{"compound": "AgLiPd2Zr2", "space_group": "Amm2", "method": "BEEF-vdW", "E_f [eV atom⁻¹]": -0.36}